h-boron nitride, (0001) in-plane biaxial strain of -1.5%; GFN1-xTB (tight binding); CBM effective mass: 0.71 mₑ
CoFe7 intermetallic (space group #225); r2SCAN+rVV10; V/N: 11.8 Å³/atom